ordered Ba₀.₅Sr₀.₅ZrO₃ (No. 123) was studied in GGA-PBE, where its electron band mass equals 0.48 m_0.
ordered Ta₀.₅Nb₀.₅O₂ (No. 14) (+2.4% biaxial strain parallel to (100)) was studied in SevenNet-l3i5 (machine-learned potential), where its strain energy equals 13.76 meV per atom and its direction-averaged in-plane stress σip (positive for tension) equals 7.614 GPa.
Within PBE0@PBE, Ga₂AlP₃ (No. 21) (-3% biaxial strain parallel to (010)) is found to have a calculated energy band gap of 2.6 eV.
PbSnSSe (No. 187) was studied in rev-vdW-DF2, where its volume per atom equals 36 Å³/atom.